Computed values

- GaAl5 (11-20) surface (space group P-6m2), 8.5 Å slab: r2SCAN work function 4.0 eV
- Ge2Bi2Se5 (space group Cm), (010) surface, 5.7 Å film: PBEsol ionization potential 4.6 eV